DFT results

Calculations on the MgHfCu4(111) surface [F-43m] with DFT-r2SCAN yield a surface energy of 1.70 J/m². Calculations on the UAl4(011) surface [Imma] with DFT-r2SCAN yield a surface energy of 1.35 J/m². Calculations on the AgMg2GaS4(100) surface [Pmn21] with r2SCAN+rVV10 yield a surface energy of 0.67 J/m². Calculations on the (100) surface of Be8Cd7PbGe16P32 [I-4] with DFT-r2SCAN (remark: perhaps lowered by a distortion) yield a surface energy of 1.21 J/m². With DFT-r2SCAN, we obtain for the HoCuS2(001) surface [Pnma] a surface energy of 0.56 J/m². With r2SCAN+D4, we obtain for the (101) surface of VSe2I2 [C2/m] a surface energy of 0.17 J/m². With RPBE, we obtain for the Pd6S(11-21) surface [P-31c] a surface energy of 0.89 J/m². Calculations on the (21-30) surface of Sc2GeN [P63/mmc] with r2SCAN+rVV10 yield a surface energy of 1.73 J/m². Calculations on the (001) surface of CaAl2Si6O16 [P1] with DFT-r2SCAN (remark: may be polar) yield a surface energy of 1.36 J/m². With DFT-r2SCAN, we obtain for the TiNiRh2(111) surface [P4/mmm] (without spin polarization) a surface energy of 2.39 J/m². With DFT-PBEsol, we obtain for the ordered TiGe0.5Si1.5(131) surface [C2221] a surface energy of 1.87 J/m². Calculations on the (3-1-21) surface of Mn3CoSi4 [R3] with DFT-r2SCAN yield a surface energy of 1.81 J/m². Calculations on the Tl2CdBr2Cl2(120) surface [Ama2] with r2SCAN+rVV10 yield a surface energy of 0.28 J/m². With DFT (LDA), we obtain for the SrLaNi8B2(11-20) surface [P6/mmm] (without spin polarization) a surface energy of 2.14 J/m². Calculations on the (102) surface of NbCoRu [I4mm] with DFT-r2SCAN yield a surface energy of 2.67 J/m². With r2SCAN+rVV10, we obtain for the (101) surface of NbBrCl4 [P-1] a surface energy of 0.14 J/m². Calculations on the ZnAl(HAsO4)(AsO4)·2H2O(001) surface [P21] with r2SCAN+rVV10 yield a surface energy of 0.53 J/m². Calculations on the AuBe8Ge7As16(112) surface [I-4] with DFT-r2SCAN (remark: perhaps lowered by a distortion) yield a surface energy of 0.97 J/m². With DFT-r2SCAN, we obtain for the CaYMg6(001) surface [P4/mmm] a surface energy of 0.74 J/m². With DFT-r2SCAN, we obtain for the Hf2Ni3Si(02-21) surface [R-3m] (without spin polarization) a surface energy of 2.27 J/m². Calculations on the HfIrCu(001) surface [Imma] with DFT-r2SCAN yield a surface energy of 2.15 J/m². With DFT-r2SCAN, we obtain for the NbBe8Sn7As16(102) surface [I-4] a surface energy of 0.82 J/m². With DFT-r2SCAN, we obtain for the (110) surface of KCu9Si4 [I4/mcm] a surface energy of 1.27 J/m². With DFT-r2SCAN, we obtain for the (11-20) surface of Cu5Si [P-62m] a surface energy of 1.34 J/m².